Computed values

copper (111) (clean starting surface, added oxygen coverage 1.5 nm⁻²), recoil ejection of Cu from the surface, kick along the outward normal to Cu, 9 Cu-Cu and 1 Cu-O bonds to the surface, 1.09 Å below the highest atom, 0.66 nm² cell at 0 K, one trajectory at 6.243 eV recoil by r2SCAN molecular dynamics -> local moment μ_Cu (within atomic spheres, t = 114.45 fs) 0.00 μ_B, local moment μ_Cu (within atomic spheres, t = 156.45 fs) 0.26 μ_B